Task: estimate the r²SCAN result for the copper interstitial in Y₂PtGe (space group P2₁/m).
Answer: binding energy of one added Cu atom -1.08 eV, volume that one added Cu atom takes up 10.8 Å³ and change of the cell's net moment with one Cu atom added 0.00 μB

Task: estimate the r²SCAN result for interstitial Cu in VP4 (space group C2/c).
Answer: binding energy of one added Cu atom -1.03 eV, volume that one added Cu atom takes up 0.4 Å³ and change of the cell's net moment with one Cu atom added 0.07 μB

Task: estimate the r²SCAN result for a native copper interstitial in L12 Cu₃Ag (space group Pm3̄m).
Answer: binding energy of one added Cu atom -1.16 eV, volume that one added Cu atom takes up 17.7 Å³ and change of the cell's net moment with one Cu atom added 0.00 μB

Q: What does r²SCAN give for the copper interstitial in Mo₃Pd₁₃ (space group Amm2)?
A: The binding energy of one added Cu atom is -2.94 eV, the volume that one added Cu atom takes up is 22.3 Å³ and the change of the cell's net moment with one Cu atom added is 0.00 μB.

Task: estimate the r²SCAN result for the copper interstitial in Ca₂Zr₃O₈ (space group C2/m) (remark: may include the filling of a band).
Answer: binding energy of one added Cu atom -3.46 eV

Q: What does r2SCAN+rVV10 give for the copper interstitial in Mg₃ZnTe₄ (space group P4̄3m)?
A: The binding energy of one added Cu atom is -2.29 eV, the volume that one added Cu atom takes up is 4.9 Å³ and the change of the cell's net moment with one Cu atom added is 1 μB.

Q: What does r2SCAN+rVV10 give for the copper interstitial in Hg₂CdTe₂S (space group Cmc2₁) (remark: may include the filling of a band)?
A: The binding energy of one added Cu atom is -1.41 eV.

Q: What does r2SCAN+rVV10 give for the copper interstitial in MgHg₂Se₂S (space group Cmc2₁) (remark: may include the filling of a band)?
A: The binding energy of one added Cu atom is -1.32 eV.

Task: estimate the r2SCAN+rVV10 result for the copper interstitial in Ba₂TmInSe₅ (space group Cmc2₁) (remark: 4f moments left out).
Answer: binding energy of one added Cu atom -1.48 eV, volume that one added Cu atom takes up 15.9 Å³ and change of the cell's net moment with one Cu atom added 0.00 μB

Q: What does r²SCAN give for interstitial Cu in YTa3N6 (space group P21/m) (remark: may include the filling of a band)?
A: The binding energy of one added Cu atom is -1.83 eV.

Task: estimate the r2SCAN+rVV10 result for interstitial Cu in Ca3Pd4Bi8 (space group Pbam).
Answer: binding energy of one added Cu atom -0.81 eV, volume that one added Cu atom takes up 14.1 Å³ and change of the cell's net moment with one Cu atom added 0.00 μB

Task: estimate the r²SCAN result for the copper interstitial in cubic Zn₃N₂ (remark: may include the filling of a band, with the framework broken).
Answer: binding energy of one added Cu atom -2.24 eV